Simulation summary

- ZrP2O6F2 (#164), (0001)-plane biaxial strain: +2%: HSE06+D3(BJ) calculated smallest direct gap 5.830 eV, energy relative to the unstrained cell 6.510 meV/atom, mean in-plane stress, positive in tension 3.881 GPa